B3LYP-D4/C-PCM run on third transition state in the aqueous cleavage of the Ti-N bond of TiF3-NHTi(OH)3 (a cluster model of the oxidised surface of a nitride of Ti) by H2O2 (keeping its O-O bond), 3 further explicit waters, etchant at 1 mol/L, a path on which the metal first binds the new group; at this point: H transfer finished: Ti-N distance (bond to the leaving group) = 2.164 Å, magnitude of the imaginary frequency = 607 cm-1